Simulation summary

We ran DFT-r2SCAN on tetragonal PtZnGe4N4 (P4_2/mcm, No. 132) (remark: doubtful: two programs disagree under PBEsol) and found that its D_calc is 3.235 g/cm3, its average nearest-neighbor distance ⟨dNN⟩ is 1.731 angstrom, its a-axis lattice constant is 6.391 angstrom, its lattice parameter c is 15.26 angstrom and its average distance from the Ge site to its first coordination shell is 1.626 angstrom.
When tetragonal Hf6Ga2C (P4/mmm, No. 123) is calculated with DFT-r2SCAN, the D_calc is 12.14 g/cm3, the average nearest-neighbor distance ⟨dNN⟩ is 2.586 angstrom, the a-axis lattice constant is 4.418 angstrom, the lattice parameter c is 8.566 angstrom and the average distance from the Hf site to its first coordination shell is 2.897 angstrom.
We ran DFT-r2SCAN on triclinic BaSrB2S5 (P1, No. 1) and found that its D_calc is 2.795 g/cm3, its average nearest-neighbor distance ⟨dNN⟩ is 2.077 angstrom, its a-axis lattice constant is 5.660 angstrom, its lattice constant b is 6.334 angstrom and its lattice parameter c is 7.958 angstrom.
When GaAl3As3Bi (R3m) is calculated with DFT-r2SCAN, the D_calc is 4.862 g/cm3, the average nearest-neighbor distance ⟨dNN⟩ is 2.510 angstrom, the a-axis lattice constant is 8.270 angstrom, the lattice parameter c is 10.11 angstrom and the average of the 4 shortest interatomic distances from the Bi site is 2.649 angstrom.